First-principles data

| Crystal | Space group | Case | Method | Remark | Result |
|---|---|---|---|---|---|
| NbTi4Ge3 | I4/mcm | (101) surface, 4.5 Å thin film | HSE06 | - | work function 3.91 eV |
| AgPt3Ca4 | R-3m | (10-10) surface, 4.3 Å thin film | PBEsol | - | work function 2.69 eV |
| RbLaSe2 | R-3m | (11-20) surface, 17.6 Å film | PBEsol | - | surface energy per unit area 0.58 J/m2 |
| Ni3Pt4CoSi8 | Pm | Au_Pt (site 1 of 4), substitution level 1/8 | optB88-vdW | - | DOS within ~0.4 eV of EF 0.273 states/eV per atom |
| PdRuZr4 | P4/mmm | V_Ru⁰, cell size N_atoms = 24 | r2SCAN | - | mean outward NN displacement Δr around the defect -0.017 angstrom; maximum change in position of a host atom 0.072 angstrom |
| HfTi3Ir2Al16 | I4mm | - | PBEsol+D3(BJ)-ATM | - | cell volume per atom 15.6 Å3/atom |
| PbSb2O6-type MnSb2O6 | - | (11-20) surface, 5.2 Å thin film | HSE12s | doubtful: the cell's symmetry or starting geometry may have kept it from a lower structure | conduction band minimum below the vacuum level 5.64 eV |
| Y3AlSe2 | Immm | (001) surface, 6.3 Å film | PET-MAD-S 1.6 (machine-learned potential) | - | surface energy per unit area 1.05 J/m2 |
| cubic Al3Ti | - | Mo_Ti, substitution level 1/8 | optPBE-vdW | - | DOS within ~0.4 eV of EF 0.602 states/eV per atom |
| CsCaSbBr6 | P312 | - | SCAN+rVV10 | doubtful: it includes the strain energy of another functional's geometry | formation energy per atom -1.68 eV/atom |
| TaMnCoGa | F-43m | Ni substituting for Co, 1 in 8 | r2SCAN | - | unit cell dimension a 5.904 angstrom; ⟨dNN⟩ (dopant site, 8-fold coordination) 2.567 angstrom; atomic volume change ΔΩ/Ω0 0.321 % |
| PbO2 | Pnma | Y_Pb, substitution level 1/8 | HSE06 | doubtful: a missing or small moment may come from starting with too little spin, or none | substitution energy -5.23 eV |